Calculated properties

When CH3CH adsorbed on Al-terminated θ-CuAl2(001) is calculated with rev-vdW-DF2, the minimum adsorbate–surface C–Al distance is 2.00 Å, the largest C-H bond length inside the adsorbate is 1.11 Å and the C–C bond length in the adsorbate is 1.53 Å.